NTa (P63/mmc) was studied in r2SCAN, where its ρ_calc equals 15.28 g/cm^3, its decomposition energy (negative if stable) equals 112 meV per atom, its cohesive energy equals 7.62 eV per atom and its DOS at the Fermi level equals 0.14 per eV per atom. Experiment gives NTa (hexagonal) a density of 14.35 g/cm³ (X-ray). Experiment gives NTa (hexagonal, P-62m) a cohesive energy of 7.8 eV per atom (atomization enthalpy at 298 K, thermochemical cycle).